DFT results

Crystal, Case, Method, Remark, Result
4H-SiC(0001):H (one Si–H bond per topmost Si), "reaction Si-H* + SiMe3(NMe2) → Si-SiMe3* + HNMe2 (SiMe3(NMe2) = (dimethylamino)trimethylsilane), 0.98 nm² supercell", r2SCAN+rVV10, on the hexagonally stacked one of this polytype's two terraces, length of the new Si-Si bond in the product 2.49 Å
adsorbate-free Si(001)-(2×1), "reaction SiHCl(g) → SiHCl* (addition to dangling bonds; the Si atom bridges the two sites) at the two atoms of one dimer (bare Si and bare Si), 2.36 nm² surface cell", r2SCAN+rVV10, -, length of the shorter of the two new Si–Si bonds in the product 2.32 Å; final-state Si–Si bond length for the longer of the two newly formed bonds 2.32 Å
H-passivated Si0.5Ge0.5(001)-(2×1) strained to the Si lattice constant (−2.0%), "reaction Si2H6(g) + H* → SiH3* + SiH4(g) (exchange with a surface group; the molecule's Si atom gives one of its own H atoms to the leaving group, and takes the surface's) at a surface Si atom, 2.36 nm² surface cell", r2SCAN+rVV10, one random arrangement of the alloy, Si-Si internuclear distance across the new bond in the optimized product structure 2.33 Å; bond distance of the new Si-H bond in the product state 1.49 Å